a C dangling bond (backed by three Si) near the interface of SiO2 on the polar faces of 4H-SiC (model 3) (0.9 Å into the 4H-SiC from interface 2, the C face, (000-1), of 4H-SiC against SiO2) was studied in TASK (remark: one site in one model; one charge is only metastable; the same calculation in HSE06 failed its lab check), where its E(+1/0) − E_V in terms of the 4H-SiC valence band edge equals -0.33 eV.